{"compound": "Cu", "space_group": "Fm-3m", "system": "substitutional-interstitial Mg-N pair (Mg on the Cu site), periodic simulation cell of 108 sites", "method": "r2SCAN", "remark": "not checked against measurements; only an order of magnitude, with no vibrational entropy", "log10 of the equilibrium pairing constant (the pairs' concentration over the product of the lone atoms', all per host atom, in dilute solution at 100 °C)": 6.1, "log10 of the equilibrium pairing constant (the pairs' concentration over the product of the lone atoms', all per host atom, in dilute solution at 400 °C)": 3.7}
{"compound": "Al", "space_group": "Fm-3m", "system": "O-S pair (interstitial O and S off-centre on a vacant Al site), 108-site supercell", "method": "PBEsol on rescaled r²SCAN geometries", "remark": "not checked against measurements; takes r2SCAN's k-mesh correction, which is too large for this functional; may include binding to the vacancy beside S; only an order of magnitude, with no vibrational entropy", "log10 of the equilibrium pairing constant (the pairs' concentration over the product of the lone atoms', all per host atom, in dilute solution at 100 °C)": 3.9, "log10 of the equilibrium pairing constant (the pairs' concentration over the product of the lone atoms', all per host atom, in dilute solution at 400 °C)": 2.4}